{"formula": "CGe", "sg": "P3m1, #156", "xc": "DFT-r2SCAN", "remark": "doubtful: the cell isn't fully relaxed", "enthalpy of formation [eV per atom]": 0.31}
{"formula": "LiScPdNi", "sg": "F-43m", "case": "on the lattice of MgScPdNi", "xc": "DFT-HSE06", "calculated electronic band gap [eV]": 0.00}